1. Si_2O≡Si dangling bond near the interface in Si(001)/SiO₂/HfO₂, 0.6 Å into the Si from interface 1, the upper (001) face of Si against SiO2, total charge 0, reaction: Si• + H2 → Si-H + H: HISS (remark: one path at one site in one model; the same calculation in HSE06 missed its lab check) reaction energy ΔEr with non-interacting reactants and non-interacting products 0.93 eV
2. Si DB backed by three O atoms near the Si₀.₇₅Ge₀.₂₅(001)/SiO₂ interface, Si₀.₇₅Ge₀.₂₅ strained to Si, 3.6 Å into the amorphous SiO2 from interface 2, total charge 0, reaction: Si• + HF → Si-F + H: LC-ωPBE (remark: one path at one site in one model; not checked against measurements) reaction energy ΔEr with non-interacting reactants and non-interacting products -1.07 eV
3. an N dangling bond (backed by two Si) near the interface of Si3N4 on GaN(1-100), 3.4 Å into the amorphous Si3N4 from interface 2, total charge 0, reaction: N• + H2 → N-H + H: RPBE (remark: one path at one site in one model; not checked against measurements) reaction energy ΔEr with non-interacting reactants and non-interacting products 0.12 eV
4. dangling bond on a Ge atom back-bonded to two Ge and one Si, near the interface between SiO₂ and unstrained Si₀.₂₅Ge₀.₇₅(001), 0.5 Å into the Si0.25Ge0.75 from interface 2, total charge 0, reaction: Ge• + H2 → Ge-H + H: RPBE (remark: one path at one site in one model; the same calculation in HSE06 missed its lab check) reaction energy ΔEr with non-interacting reactants and non-interacting products 1.61 eV